transition-state theory on rev-vdW-DF2//r²SCAN+rVV10 run on bare TiN(100), reaction RuCp2 → C10H9Ru* + H* (by C-H scission, on the surface's metal atoms; RuCp2 = bis(cyclopentadienyl)ruthenium) at a full inhibitor layer of trimethoxy(propyl)silane (bound by Si(nPr)(OMe)3 → SiC5H13O2* + CH3O*; 1.7 per nm²), less one molecule per cell,, 1.78 nm² cell, gas at 10 Pa (remark: not checked against measurements; from a constrained structure, not a true saddle; with estimated vibrations) finished: Arrhenius activation energy of the reaction from the adsorbed state (250 °C) = 0.56 eV, log10 of the rate constant of the reaction from the adsorbed state in s⁻¹ (250 °C) = 7.4, log10 of the reaction probability per collision (250 °C) = -3.4